{"formula": "monoclinic IGZO (InGaZnO4)", "sg": "P2/m, no. 10", "case": "vacancy-tin pair (V_O–Sn_In), with its cations ordered, on the In site with 6 O neighbours at a mean 2.19 Å and the O site with 3 In + 1 Zn neighbours at a mean 2.12 Å, net spin 1 μB at charge +2 and 0 μB at charge +1", "xc": "HSE06", "remark": "one charge is never the lowest (negative U); the pair isn't bound at some charges", "ΔQ (+2/+1) [amu^½ Å]": 4.17, "max. atomic displacement, +2/+1 [angstrom]": 0.29}
{"formula": "Si vacancy defect near the (001) Si/Si3N4 interface", "case": "1.1 Å into the Si from interface 2, at a site bonded to 2 N + 2 Si", "xc": "HSE06", "remark": "one site in one model; one charge is only metastable; includes a wider rearrangement of the stack; not converged with the cell's size; this method missed its lab check; includes rebonding", "ΔQ (+2/+1) [amu^½ Å]": 22.3}
{"formula": "diamond-cubic germanium", "sg": "Fd-3m, no. 227", "case": "substitutional rhodium impurity (Rh_Ge), net spin 1 μB at charge 0 and 0 μB at charge -1", "xc": "HSE06", "ΔQ (0/-1) [amu^½ Å]": 3.73, "max. atomic displacement, 0/-1 [angstrom]": 0.17}
{"formula": "quartz (silicon dioxide)", "sg": "P3_221, no. 154", "case": "substitutional aluminum impurity at the silicon site (Al_Si), net spin 1 μB at charge 0 and 0 μB at charge -1", "xc": "HSE06", "ΔQ (0/-1) [amu^½ Å]": 2.08, "max. atomic displacement, 0/-1 [angstrom]": 0.18}
{"formula": "α-aluminum oxide", "sg": "R-3c, no. 167", "case": "oxygen monovacancy (V_O), net spin 1 μB at charge +1 and 0 μB at charge 0", "xc": "DD-r²SCAN", "ΔQ (+1/0) [amu^½ Å]": 1.89, "max. atomic displacement, +1/0 [angstrom]": 0.21}
{"formula": "wurtzite gallium(III) nitride", "case": "substitutional rhenium impurity at the gallium site (Re_Ga), net spin 0 μB at charge +4 and 1 μB at charge +3", "xc": "DD-r²SCAN", "remark": "an unsure charge correction", "ΔQ (+4/+3) [amu^½ Å]": 1.42, "max. atomic displacement, +4/+3 [angstrom]": 0.06}
{"formula": "zinc-blende SiGe", "sg": "F-43m, no. 216", "case": "vacancy-boron pair (V_Si–B_Ge), an ordered alloy, net spin 0 μB at charge +1 and 1 μB at charge 0", "xc": "DD-r²SCAN", "ΔQ (+1/0) [amu^½ Å]": 3.34, "max. atomic displacement, +1/0 [angstrom]": 0.22}
{"formula": "H interstitial near the Si(001) interface with Si4O5N2", "case": "0.9 Å into the Si from interface 1, bonded to 1 N at charge +1, bonded to 1 Si at charge -1", "xc": "HSE06", "remark": "one site in one model; its depth differs with its charge; this method missed its lab check; includes rebonding", "ΔQ (+1/-1) [amu^½ Å]": 6.0}
{"formula": "monoclinic hafnia", "sg": "P2_1/c, no. 14", "case": "hydrogen-aluminum pair (H_i–Al_Hf), net spin 1 μB at charge -1 and 0 μB at charge -2, in a metastable form at charge -1", "xc": "HSE06", "remark": "one charge is never the lowest (negative U); it has rearranged away from the named sites", "ΔQ (-1/-2) [amu^½ Å]": 3.67, "max. atomic displacement, -1/-2 [angstrom]": 0.68}
{"formula": "β-silicon nitride", "case": "substitutional phosphorus impurity at the silicon site (P_Si), net spin 0 μB at charge +1 and 1 μB at charge 0", "xc": "HSE06", "remark": "one charge is never the lowest (negative U)", "ΔQ (+1/0) [amu^½ Å]": 2.01, "max. atomic displacement, +1/0 [angstrom]": 0.24}
{"formula": "diamond cubic Si", "sg": "Fd-3m", "case": "interstitial Nb, net spin 3 μB at charge +2 and 2 μB at charge +1", "xc": "DD-r²SCAN", "ΔQ (+2/+1) [amu^½ Å]": 0.87, "max. atomic displacement, +2/+1 [angstrom]": 0.05}
{"formula": "CuAu-type GaInAs2", "case": "indium monovacancy (V_In), net spin 2 μB at charge -1 and 1 μB at charge -2", "xc": "DD-r²SCAN", "ΔQ (-1/-2) [amu^½ Å]": 3.14, "max. atomic displacement, -1/-2 [angstrom]": 0.10}
{"formula": "B4 zinc(II) oxide", "case": "substitutional palladium impurity at the zinc site (Pd_Zn), net spin 3 μB at charge +1 and 2 μB at charge 0", "xc": "HISS", "ΔQ (+1/0) [amu^½ Å]": 2.36, "max. atomic displacement, +1/0 [angstrom]": 0.20}
{"formula": "4H-silicon carbide", "case": "vacancy-oxygen pair (V_Si–O_C), on the hexagonal site of C and the quasi-cubic site of Si, net spin 1 μB at charge -1 and 0 μB at charge -2", "xc": "DD-r²SCAN", "ΔQ (-1/-2) [amu^½ Å]": 0.77, "max. atomic displacement, -1/-2 [angstrom]": 0.07}
{"formula": "V_O near the interfaces of a Hf0.5Zr0.5O2/SiO2 bilayer on Si(001)", "case": "0.8 Å into the amorphous SiO2 from interface 3, the second interface of SiO2 with Hf0.5Zr0.5O2, at a site bonded to 1 Hf + 1 Si + 1 Zr", "xc": "HSE06", "remark": "one site in one model; one charge is only metastable; the defect moves or rebonds away from this site; not converged with the cell's size; this method missed its lab check; includes rebonding", "ΔQ (+2/0) [amu^½ Å]": 11.0}
{"formula": "nitrogen vacancy near the SiO2/GaN(1-100) interface", "case": "1.8 Å into the GaN from interface 2, at a site bonded to 4 Ga", "xc": "HSE06", "remark": "one site in one model; one charge is only metastable; this method missed its lab check; includes rebonding", "ΔQ (-1/-3) [amu^½ Å]": 8.1}
{"formula": "zinc-blende GaAs", "sg": "F-43m", "case": "Pt on Ga's site, net spin 0 μB at charge -1 and 1 μB at charge -2", "xc": "DD-r²SCAN", "remark": "the spin is unsure", "ΔQ (-1/-2) [amu^½ Å]": 4.99, "max. atomic displacement, -1/-2 [angstrom]": 0.19}
{"formula": "MgO", "sg": "Fm-3m", "case": "S on O's site, net spin 0 μB at charge +4 and 1 μB at charge +3", "xc": "HISS", "remark": "one charge is never the lowest (negative U); an unsure charge correction", "ΔQ (+4/+3) [amu^½ Å]": 7.57, "max. atomic displacement, +4/+3 [angstrom]": 0.98}
{"formula": "V_O near the orthorhombic Hf0.5Zr0.5O2(100)/amorphous SiO2 interface", "case": "4.4 Å into the amorphous SiO2 from interface 1, at a site bonded to 2 Si", "xc": "HSE06", "remark": "one site in one model; a metastable level; this method missed its lab check; includes rebonding", "ΔQ (+1/0) [amu^½ Å]": 7.3}
{"formula": "β-Ga2O3", "sg": "C2/m", "case": "interstitial Ga, net spin 1 μB at charge +2 and 0 μB at charge +1", "xc": "HISS", "remark": "one charge is never the lowest (negative U)", "ΔQ (+2/+1) [amu^½ Å]": 3.08, "max. atomic displacement, +2/+1 [angstrom]": 0.24}
{"formula": "an O vacancy near the interface of amorphous HfO2 on amorphous InGaZnO4", "case": "6.5 Å into the amorphous InGaZnO4 from interface 2, at a site bonded to 1 Ga + 1 In + 1 Zn", "xc": "HSE06", "remark": "one site in one model; the glass itself may hold the carrier; a nearby site is lower; a lower state of another sort isn't counted; a lower structure may be missing; this method missed its lab check; includes rebonding", "ΔQ (+2/0) [amu^½ Å]": 16.3}
{"formula": "diamond (carbon)", "case": "substitutional mercury impurity (Hg_C), net spin 2 μB at charge 0 and 1 μB at charge -1", "xc": "DD-r²SCAN", "remark": "the spin is unsure", "ΔQ (0/-1) [amu^½ Å]": 0.91, "max. atomic displacement, 0/-1 [angstrom]": 0.05}